We ran HSE on CaSnTe2 (R-3m, No. 166) (constrained to the SrSnTe2 lattice) and found that its calculated smallest direct gap is 1.605 eV.